Calculated properties

- bare Ir(111), C atom (bonded to 3 H and C; C-C 1.52 Å; 2.9 Å above the adsorbate-free surface's top heavy atom) of intact adsorbed AlEt3, coverage 0.98 per nm²: PBEsol ΔSCF on r2SCAN+rVV10 geometries (remark: its lab check passed, but had no case like this; partly dissociated, with a bond stretched by over 18%) C 1s binding energy (referenced to the Fermi level, calibrated to one measured line) 284.02 eV